First-principles data

* TaAu (space group Pmma): PBEsol density of states within about 0.2 eV of the Fermi level 0.723 states/eV per atom, mean Fermi velocity 4.808 10⁵ m/s, shear modulus (Hill average) 70.92 GPa, Young's modulus (Hill average) 191.8 GPa, Drude plasma energy (mean over directions) 5.556 eV, resistivity times mean free path, ρλ (mean over directions) 8.826 10⁻¹⁶ Ω m²
* CMo2 (space group P-3m1), (10-10) in-plane biaxial strain of +1.5%, no out-of-plane cell relaxation: WC density of states within about 0.2 eV of the Fermi level 0.505 states/eV per atom, mean Fermi velocity 6.057 10⁵ m/s, energy relative to the unstrained cell 11.88 meV/atom, mean in-plane stress, positive in tension 9.690 GPa